Calculated properties

ZrNiAl [P-62m]
functional: PBE
E<sub>form</sub>: -0.66 eV atom⁻¹

zirconium diselenide [I4<sub>1</sub>/amd]
functional: r2SCAN+rVV10
remark: doubtful: it includes the strain energy of another functional's geometry
E<sub>form</sub>: -1.42 eV atom⁻¹

LaScH<sub>6</sub> [R-3m]
functional: PET-OMat-S (machine-learned potential)
E<sub>form</sub>: -0.48 eV atom⁻¹

ordered Sr<sub>0.5</sub>Ca<sub>0.5</sub>ZrO<sub>3</sub> [Cmmm]
functional: r2SCAN
E<sub>form</sub>: -3.54 eV atom⁻¹

InAlPSb [P-4m2]
functional: MACE-MPA-0 (machine-learned potential)
E<sub>form</sub>: -0.22 eV atom⁻¹

ScInH2F2 [R3m]
functional: PET-MAD-S 1.6 (machine-learned potential)
remark: doubtful: it includes the strain energy of another functional's geometry
E<sub>form</sub>: -1.59 eV atom⁻¹

BaPbZr<sub>2</sub>O<sub>6</sub> [Cmmm]
functional: MACE-MPA-0 (machine-learned potential)
E<sub>form</sub>: -2.97 eV atom⁻¹

PdPt<sub>3</sub>Si<sub>4</sub> [Pm]
functional: PBEsol
remark: doubtful: it includes the strain energy of another functional's geometry
E<sub>form</sub>: -0.70 eV atom⁻¹

BaSr2Ti3O9 [P4/mmm]
functional: r2SCAN
E<sub>form</sub>: -3.48 eV atom⁻¹

PtPdSi<sub>2</sub> [P2<sub>1</sub>/m]
functional: SCAN
remark: doubtful: it includes the strain energy of another functional's geometry
E<sub>form</sub>: -0.72 eV atom⁻¹

RuLaBa2O6 [No. 148]
functional: SevenNet-l3i5 (machine-learned potential)
E<sub>form</sub>: -2.37 eV atom⁻¹

Nb<sub>3</sub>AlCN<sub>3</sub> [Pmm2]
functional: optB88-vdW
remark: doubtful: it includes the strain energy of another functional's geometry
E<sub>form</sub>: -0.99 eV atom⁻¹

InSb<sub>3</sub>S<sub>6</sub> [R3m]
functional: PBE+D3
remark: doubtful: it includes the strain energy of another functional's geometry
E<sub>form</sub>: -0.38 eV atom⁻¹

Eu2Mo3Si4 [P21/c]
functional: PBE+U
E<sub>form</sub>: -0.34 eV atom⁻¹

HfNb<sub>5</sub>CN<sub>5</sub> [P4mm]
functional: PBEsol
E<sub>form</sub>: -1.26 eV atom⁻¹

Co<sub>3</sub>Au<sub>3</sub>InSn [Pmm2]
functional: LDA
E<sub>form</sub>: 0.37 eV atom⁻¹

Li<sub>3</sub>AuB<sub>4</sub>C<sub>4</sub> [P2/m]
functional: PET-MAD-S 1.6 (machine-learned potential)
E<sub>form</sub>: -0.22 eV atom⁻¹

ZnThSe3 [No. 63]
functional: PBEsol
E<sub>form</sub>: -1.24 eV atom⁻¹

AgGaS2 [R3m]
functional: PBE
E<sub>form</sub>: -0.33 eV atom⁻¹
observed: AgGaS2 (I-42d): formation enthalpy = -302.8 kJ/mol (298 K, EMF)

ordered Si<sub>2.5</sub>Ge<sub>0.5</sub>Sb<sub>4</sub> [Pm]
functional: r2SCAN
remark: doubtful: it includes the strain energy of another functional's geometry
E<sub>form</sub>: 0.41 eV atom⁻¹

CoNiSn<sub>2</sub> [Pmma]
functional: SevenNet-0 (machine-learned potential)
E<sub>form</sub>: -0.15 eV atom⁻¹

WTiO4 [P2/c]
functional: LDA
remark: doubtful: it includes the strain energy of another functional's geometry
E<sub>form</sub>: -2.78 eV atom⁻¹

ordered Cd<sub>0.2</sub>Hg<sub>0.8</sub>Se [I-4m2]
functional: PBEsol
E<sub>form</sub>: -0.27 eV atom⁻¹

ordered LiTa<sub>0.5</sub>Nb<sub>0.5</sub>O<sub>3</sub> [P4/mmm]
functional: PBE
remark: doubtful: it includes the strain energy of another functional's geometry
E<sub>form</sub>: -2.47 eV atom⁻¹

PdCoSi<sub>2</sub> [Pmc2<sub>1</sub>]
functional: PET-OMat-S (machine-learned potential)
E<sub>form</sub>: -0.53 eV atom⁻¹

ordered PbSe<sub>0.5</sub>Te<sub>0.5</sub> [R-3m]
functional: PET-OMAD-S (machine-learned potential)
E<sub>form</sub>: -0.45 eV atom⁻¹

hafnia [P3<sub>1</sub>21]
functional: r2SCAN
E<sub>form</sub>: -3.51 eV atom⁻¹
observed: HfO2 (monoclinic, P21/c): formation enthalpy = -1144 kJ/mol

ZrTa2C2Si [P-3m1]
functional: PBEsol
E<sub>form</sub>: -0.62 eV atom⁻¹

Ti3AlGe [Pm-3m]
functional: r2SCAN+SOC
remark: doubtful: it includes the strain energy of another functional's geometry
E<sub>form</sub>: 0.25 eV atom⁻¹

Hf<sub>2</sub>CB [R-3m]
functional: PET-OMAD-S (machine-learned potential)
E<sub>form</sub>: -0.70 eV atom⁻¹

thallium tetrafluoroaluminate [C2/c]
functional: PBE
remark: doubtful: it includes the strain energy of another functional's geometry
E<sub>form</sub>: -2.93 eV atom⁻¹

FeZn<sub>5</sub>Te<sub>6</sub> [P3m1]
functional: PBEsol
remark: doubtful: it includes the strain energy of another functional's geometry
E<sub>form</sub>: -0.24 eV atom⁻¹